Simulation summary

Task: estimate the AM05 result for ZrSi2 (P21/m).
Answer: density of states within about 0.4 eV of the Fermi energy 0.266 states/eV per atom

Task: estimate the SG4 result for a neutral native tellurium interstitial (Teᵢ) in Cu₂Te (cuprous telluride) (C2/m) (periodic cell with 24 atoms).
Answer: density of states within about 0.4 eV of the Fermi energy 0.297 states/eV per atom

Q: What does r²SCAN+D3(BJ) give for GaRhZr₄ (I422)?
A: The density of states within about 0.4 eV of the Fermi energy is 0.921 states/eV per atom.

Task: estimate the HSE12s result for tantalum incorporated on the zirconium sublattice (Ta_Zr) in Zn₂Ir₄ZrHf (P4/mmm) (substituted fraction x = 1/4) (remark: doubtful).
Answer: density of states within about 0.4 eV of the Fermi energy 0.279 states/eV per atom